DFT results

We ran r²SCAN on Cs3PbF6 (P2_1/c, monoclinic) and found that its energy of formation is -2.69 eV/atom.
We ran r²SCAN on CaMgZn (Pbcm, orthorhombic) and found that its energy of formation is -0.20 eV/atom.
When C14H26AuF6N10Ni2O4P (P-1, triclinic) is calculated with r²SCAN+rVV10, the energy of formation is -0.55 eV/atom.
When NbSbF10 (P-1, triclinic) is calculated with r²SCAN+rVV10, the energy of formation is -2.91 eV/atom.
When C20H16Br2 (P-1, triclinic) is calculated with r²SCAN+rVV10, the energy of formation is -0.01 eV/atom.
When Zr3NbZn2 (P4/mmm, tetragonal) is calculated with r²SCAN, the energy of formation is -0.17 eV/atom.
We ran r²SCAN on Sc2V4Fe3C3 (C2/c, monoclinic) and found that its energy of formation is -0.44 eV/atom.
We ran r²SCAN on K5PuO6 (C2/m, monoclinic) and found that its energy of formation is -2.11 eV/atom.
We ran r²SCAN+U+rVV10 on Cs2MnI6 (Fm-3m, cubic) and found that its energy of formation is -1.05 eV/atom.
When Sc2RhAl (F-43m, cubic) is calculated with r²SCAN, the energy of formation is -0.70 eV/atom.
When La2Ir5B2 (R-3m) is calculated with r²SCAN, the energy of formation is -0.77 eV/atom.
We ran r²SCAN on Na2HPO4 (P21) and found that its energy of formation is -2.17 eV/atom. Measurements on Na2HPO4 (P21/m) find a formation enthalpy of -1748.1 kJ/mol, or -2.2647 eV/atom (298 K).